DFT results

| compound | space group | system | method | remark | theoretical energy band gap [eV] |
|---|---|---|---|---|---|
| Y4BSe3 | Cmmm, No. 65 | - | HSEsol | - | 0.00 |
| Ni3Pt3Al2 | Fmmm, No. 69 | - | optB88-vdW | - | 0.00 |
| ScAuAg | I4mm, No. 107 | (110) surface plane, 7.4 Å thick | TM | - | 0.00 |
| Ti2CoCu | Fm-3m, No. 225 | (110) surface plane, 8.4 Å thick | hybrid DFT (HSE06) | - | 0.00 |
| Ni5Si | - | (010)-oriented slab, thickness ≈ 11 Å, Co substituted for the outermost Ni | hybrid DFT (HSE06) | - | 0.00 |
| TaNb2WS2O6 | Cm, No. 8 | - | optB88-vdW | - | 0.00 |
| IrCo2Al | - | (110) film, about 7 Å thick, with Ga for the outermost Al | hybrid DFT (HSE06) | - | 0.00 |
| Na6OTe2 | P-3m1, No. 164 | (10-10) surface plane, 5.9 Å thick | HSE12s | - | 1.49 |
| iron monophosphide | C2/m, No. 12 | - | DFT (PBEsol) | - | 0.00 |
| Cd2SSe | Pmmn, No. 59 | (001) surface plane, 7.8 Å thick | hybrid DFT (HSE06) | - | 0.77 |
| CoNi2Cu3 | Pm | - | HSE12s | - | 0.00 |
| TiSnS3Se | Pm, No. 6 | - | HSE06+D3 | - | 1.03 |
| LaZn2In | - | (001)-oriented slab, ~8 Å thick, indexed on the ordered crystal's axes, outermost In replaced by Cd | vdW-DF2 | - | 0.00 |
| MgSc2Au4In | R-3m, No. 166 | - | AM05 | - | 0.00 |
| Tl2ZrF6 | P-3m1, No. 164 | (10-10) surface plane, 15.8 Å thick | hybrid DFT (HSE06) | - | 6.35 |
| Ca3Ga2Ge2 | Immm | (010) surface, 11.1 Å film | DFT (r2SCAN) | - | 0.00 |
| KLi2Sb | Pmmn, No. 59 | (100) surface plane, 14.2 Å thick | hybrid DFT (HSE06) | - | 1.61 |
| VAu8 | I4/mmm, No. 139 | (001) surface plane, 4.0 Å thick | DFT (PBEsol) | not the ground state | 0.00 |
| RhNi3Al4 | P4/mmm | (110) surface, 6.1 Å film | hybrid DFT (HSE06) | - | 0.00 |
| BaOsCoO6 | P312, No. 149 | (11-20) surface plane, 10.2 Å thick | DFT (PBEsol) | doubtful: the gap is so narrow that the bands may be crossed or inverted | 0.07 |
| Au3Sb2 | P-3m1, No. 164 | (11-20) surface plane, 9.9 Å thick | PBEsol+D3(BJ) | - | 0.00 |
| Ta4W4Mo3 | C2/m | (110) surface, 8.9 Å film | r2SCAN+rVV10 | - | 0.00 |
| HfTaC2 | P4/nmm, No. 129 | (110) surface plane, 4.5 Å thick | DFT (r2SCAN) | - | 0.00 |
| Hf2Mn3Ge | P6_3/mmc, No. 194 | (10-10) surface plane, 12.8 Å thick | HISS | - | 0.00 |